DFT results

We ran rev-vdW-DF2//r2SCAN+rVV10 on the reaction Cl(g) → Cl(surface) on initially bare Si(100), with buckled dimers (p(2×2)), after adsorbing 8.5 Cl per nm² (1.18 nm² cell) (remark: r2SCAN+rVV10 missed its lab check on metals; a rebuilt layer, which a real surface needn't reach) and found that its mean reaction energy (from zero up to this coverage) is -3.69 eV.

We ran HSE06 on Ca on Al's site in wurtzite AlN [P63mc] (net spin 2 μB at charge +1 and 1 μB at charge 0) (remark: such values missed their lab check) and found that its relaxation energy (charge +1, from the geometry of charge 0) is 0.65 eV, its Huang Rhys factor (charge +1, from the geometry of charge 0) is 11, its effective phonon energy (charge +1, along the +1/0 configuration coordinate) is 47 meV, its relaxation energy (charge 0, from the geometry of charge +1) is 0.69 eV, its Huang Rhys factor (charge 0, from the geometry of charge +1) is 12 and its effective phonon energy (charge 0, along the +1/0 configuration coordinate) is 50 meV.

We ran r2SCAN on an O atom (bonded to 2 In and 2 Ga; 2.41 Å from the defect) at interstitial H (charge -1; as H on metal; nearest metals In at 2.0 Å, Ga at 2.1 Å, In at 2.2 Å, Ga at 2.6 Å and Ga at 3.0 Å) in a-In–Ga–Zn–O with cation ratio In:Ga:Zn = 2:2:1 (remark: not checked against measurements; a learned potential made the glass; usually not the lowest form at this charge; without the cell's charged background, about 0.2 eV higher per unit of positive charge; with the core hole its sign may differ) and found that its initial-state O 1s binding-energy shift (relative to its element's mean in the defect-free film) is -0.09 eV and its initial-state O 1s binding-energy shift (relative to the same atom without the defect) is -0.22 eV.

When YZnAl [P63/mmc, #194] (r2SCAN structure) is calculated with PBEsol + Boltzmann transport with a constant mean free path (remark: the same calculation in r2SCAN missed its lab check), the ordinary weak-field Hall coefficient at 295 K (negative if electron-like) (field along a) is 2.38 ×10⁻¹⁰ m³/C, the ordinary weak-field Hall coefficient at 295 K (negative if electron-like) (field along c) is 1.86 ×10⁻¹⁰ m³/C and the ordinary weak-field Hall coefficient at 295 K (negative if electron-like) (averaged over directions) is 2.20 ×10⁻¹⁰ m³/C.

We ran scalar-relativistic Hartree-Fock on a pair of neutral Mn and Ba atoms in vacuum (lowest electronic state found, head-on collision, by centre-of-mass energy) (remark: not checked against measurements) and found that its distance of closest approach (at 3000 eV) is 0.4463 Å.

We ran ωB97M-V//ωB97X-D3(BJ) on the gas-phase ion-pair formation e⁻ + InEt(hmds) → InEt⁺ + hmds⁻ + e⁻ (hmds: bis(trimethylsilyl)amido) (remark: not checked against measurements) and found that its thermochemical threshold energy at 0 K is 6.48 eV.

We ran LDA on r2SCAN geometries on 1/2[1-10](111) slip in aluminium arsenide (AlAs) [F-43m, #216] (in the shuffle set, with 2×10²⁰ free electrons per cm³) (remark: not checked against measurements) and found that its unstable stacking fault energy (also relaxed sideways) is 906 mJ/m².

We ran r2SCAN ΔSCF on HSE06 geometries on an N atom (bonded to 4 Si at 1.83 to 1.95 Å; 5.4 Å from the defect's centre; 0.6 Å into the amorphous Si3N4 from the interface) at a Si vacancy with added 2 H (charge +1; spin moment 1 μB; 3.8 Å into the Si from the interface) in a stack of Si3N4/Si(001) (remark: atoms' shifts narrowly missed their lab check; one small model of the interface; the mean of any spin-split line) and found that its core-level N 1s binding-energy shift (relative to the mean line inside the amorphous Si3N4 without the defect) is 1.49 eV.

We ran PBE0-D3(BJ)//ωB97X-D3(BJ) on gaseous HfCl3I (name: trichloroiodohafnium) (remark: not checked against measurements; probably a little low, as the bonds to iodine come out too short) and found that its vertical electron affinity is 0.83 eV and its anion vertical detachment energy is 2.20 eV.

When Mo(110) with adsorbed MoOBr3 is calculated with RPBE//rev-vdW-DF2 (remark: the same calculation in rev-vdW-DF2 missed its lab check), the adsorption energy (negative if bound) is -3.70 eV and the formation energy (against Mo(s), HBr(g), H2O(g) and H2(g)) is -4.61 eV.

When the second transition state in the aqueous oxidation of the Si-Si bond of SiH2(OH)-SiH2CH3 (a cluster model of carbon-doped silicon) by peracetic acid (3 further explicit waters, etchant at 1 mol/L, multistep oxidation; at this point: 2 H transfers) is calculated with B3LYP-D4/C-PCM, the Si-Si distance (bond to the leaving group) is 2.351 Å and the magnitude of the imaginary frequency is 407 cm-1.

When the reaction Ru(EtCp)2 → C14H17Ru* + H* (by C-H scission; Ru(EtCp)2 = bis(ethylcyclopentadienyl)ruthenium) at a full inhibitor layer of methoxytrimethylsilane (bound by SiMe3(OMe) → SiC4H11O* + ½ H2; 2.5 per nm²), less one molecule per cell, on bare Ru(0001) (1.57 nm² cell) is calculated with r2SCAN+rVV10, the reacting C-H distance at the transition state is 1.44 Å, the reacting H-Ru distance at the transition state is 1.66 Å and the reacting C-Ru distance at the transition state is 2.10 Å.

When interstitial Ge (Ge_i) diffusion in gallium mononitride (GaN) (path: the lowest for long-range travel within one plane, charge +2) is calculated with r2SCAN (remark: a rival form or path lies close; not checked against measurements), the lowest principal value of the saddle's elastic dipole less the ground state's orientation average (positive if it expands the crystal) is -15.8 eV, the middle principal value of the saddle's elastic dipole less the ground state's orientation average (positive if it expands the crystal) is 2.2 eV and the highest principal value of the saddle's elastic dipole less the ground state's orientation average (positive if it expands the crystal) is 15.5 eV.

We ran r2SCAN-D4/SMD//B3LYP-D4 on Ge-Ge scission by OH⁻(aq) (Ge model cluster: Ge(GeH3)2F-GeH3) (3 further explicit waters, etchant at 1 mol/L) (remark: this method missed its lab check) and found that its Gibbs energy of the reactant complex relative to the separated reactants (25 °C) is 23.9 kJ/mol and its Gibbs energy of the product complex relative to the separated reactants (25 °C) is 10.4 kJ/mol.

When the gas-phase dissociative ionization e⁻ + Sc(SiH3)3 → Sc(SiH3)2⁺ (rearranged) + SiH3 + 2 e⁻ is calculated with B2GP-PLYP-D3(BJ)//ωB97X-D3(BJ) (remark: not checked against measurements), the thermochemical threshold energy at 0 K is 8.48 eV.

When Te on the O site (TeO) in baddeleyite-type hafnium(IV) oxide (on the O site with 4 Hf neighbours at a mean 2.20 Å, net spin 1 μB at charge +3 and 0 μB at charge +2, in a metastable form at charge +2) is calculated with HSE06 (remark: it has rearranged away from the named sites; one charge is never the lowest (negative U); such values missed their lab check), the emission width at 0 K (electron capture at charge +3) is 0.55 eV.

When the conversion of adsorbed HCOOH and adsorbed chlorine into adsorbed HCOO and adsorbed HCl on Rh(111) is calculated with harmonic transition-state theory on r2SCAN+rVV10//rev-vdW-DF2 (remark: the same calculation in rev-vdW-DF2 missed its lab check on barriers; the slab's lower magnetic state isn't used), the log10 of the forward rate constant in s⁻¹ (200 °C, per site at unit coverages) is 3.4, the log10 of the forward rate constant in s⁻¹ (300 °C, per site at unit coverages) is 5.2, the log10 of the forward rate constant in s⁻¹ (400 °C, per site at unit coverages) is 6.4 and the log10 of the backward rate constant in s⁻¹ (300 °C, per site at unit coverages) is 11.5.

When layered hexagonal AlN co-doped with 8.33 cat% Ca and 4.17 cat% Ta, held flat (stress-free, one quasi-random Al42Ca4Ta2N48 cell) is calculated with r2SCAN+rVV10, the volume per cation site is 20.70 Å³ and the c/a ratio is 1.258.

When the reaction [C4H9O3P]H* + Ru(EtCp)(dmpd) → [C4H9O3P]Ru(EtCp)* + Hdmpd (Ru(EtCp)(dmpd) = (2,4-dimethylpentadienyl)(ethylcyclopentadienyl)ruthenium) at a full inhibitor layer of butylphosphonic acid (bound by BuPO3H2 + OH* → PC4H10O3* + H2O; 3.4 per nm²), less one molecule per cell, on a-SiO2 slab with 4.1 surface OH per nm² (1.45 nm² cell, gas at 10 Pa) is calculated with transition-state theory on r2SCAN+rVV10 (remark: not checked against measurements; one patch of a glass that a learned potential made; the slab has a lower form; with estimated vibrations), the Arrhenius activation energy of desorption of the gaseous product (250 °C) is 1.80 eV, the log10 of the prefactor of desorption of the gaseous product in s⁻¹ (250 °C) is 19.6 and the log10 of the rate constant of desorption of the gaseous product in s⁻¹ (250 °C) is 2.3.

We ran r2SCAN on a Zn atom (bonded to 4 O; 3.33 Å from the defect) at an O vacancy (charge 0; the missing O was bonded to 2 In, 1 Ga and 1 Zn; nearest metals Ga at 1.4 Å, In at 2.0 Å, Zn at 2.5 Å, In at 2.7 Å and Zn at 3.2 Å) in InGaZnO4 in the amorphous state (remark: such values missed their lab check; a learned potential made the glass) and found that its quadrupole coupling C_Q of ⁶⁷Zn is 19.6 MHz and its field-gradient asymmetry η is 0.22.

When gaseous ZrCpF3 (name: (cyclopentadienyl)trifluorozirconium) is calculated with PBE0-D3(BJ)//ωB97X-D3(BJ) (remark: not checked against measurements), the vertical ionization energy is 9.78 eV, the adiabatic ionization energy is 9.20 eV, the adiabatic electron affinity is 0.18 eV and the anion vertical detachment energy is 1.11 eV.

We ran ωB97M-V//ωB97X-D3(BJ) on the gas-phase dissociation Ge(GeH3)Cl3⁺ → Ge(GeH3)Cl2 + Cl⁺ (remark: not checked against measurements) and found that its dissociation energy at 0 K is 7.02 eV.

When a pair of neutral Si and Cr atoms in vacuum (lowest electronic state found, positive if the Cr end is positive) is calculated with scalar-relativistic r2SCAN, the dipole moment (1 Å apart) is 2.54 D, the dipole moment (1.1 Å apart) is 2.49 D, the dipole moment (1.2 Å apart) is -0.96 D, the dipole moment (1.3 Å apart) is -0.15 D, the dipole moment (1.4 Å apart) is 0.47 D and the dipole moment (1.5 Å apart) is 0.98 D.

When the reaction SiH4(g) → SiH3* + H* (dissociative adsorption) at the two atoms of one dimer (bare As and bare As) on clean GaAs(001)-β2(2×4) (the dimer is a top one, 2.55 nm² cell) is calculated with rev-vdW-DF2//r2SCAN+rVV10 (remark: not checked against measurements), the adsorption energy before reaction (negative if bound) is -0.28 eV and the reaction energy (from the separated reactants to the product) is 0.46 eV.